Calculated properties

[HSE06 hybrid DFT] Sc5GaN6 (Pmmm), on the lattice of Sc5InN6: mean nearest-neighbour distance = 2.240 angstrom, average nearest-neighbor distance at the 6-coordinate Ga site = 2.230 angstrom
[HSE06 hybrid DFT] Co1 Cu1 Ni1 Sn2 (P3m1, no. 156): calculated bandgap = 0.00 eV